DFT results

Compound  Space group  Theory  Refractive index at 589 nm (across c)  Refractive index at 589 nm (along c)
BaFeCd₂H₈  P3̄m1  r2SCAN shifted to the HSE06 gap  2.25  2.26